Computed values

Q: What does DD-PBE0 on HSE06 geometries give for Ga substituting for Al adjacent to C substituting for Al (Ga_Al–C_Al) in corundum (aluminum oxide) (charge +3, spin 1, about C1 symmetry, nucleus: O with 4 Al at 1.87 to 2.07 Å, 2.44 Å from the atom with the most spin) (remark: the sign means little, as η is near 1)?
A: The electric quadrupole interaction constant eQV_zz/h of O-17 is 0.90 MHz.

Task: estimate the r²SCAN on HSE06 geometries result for an O vacancy adjacent to Cl substituting for O (V_O–Cl_O) in monoclinic zirconium dioxide (charge 0, spin 1/2, on the O site with 3 Zr at a mean 2.09 Å and the O site with 3 Zr at a mean 2.09 Å, about C1 symmetry, nucleus: O with 4 Zr at 2.14 to 2.27 Å, 3.78 Å from the atom with the most spin).
Answer: electric quadrupole interaction constant eQV_zz/h of O-17 -0.47 MHz and N↑ − N↓ in the atom's Voronoi cell 0.030 electrons

Q: What does r²SCAN on HSE06 geometries give for Zr substituting for Hf adjacent to C substituting for O (Zr_Hf–C_O) in m-hafnia (charge -1, spin 1/2, on the O site with 4 Hf at a mean 2.20 Å, about C1 symmetry, nucleus: O with 3 Hf at 2.04 to 2.15 Å, 2.92 Å from the atom with the most spin) (remark: this charge is never the stable one)?
A: The electric quadrupole interaction constant eQV_zz/h of O-17 is -0.62 MHz and the N↑ − N↓ in the atom's Voronoi cell is 0.025 electrons.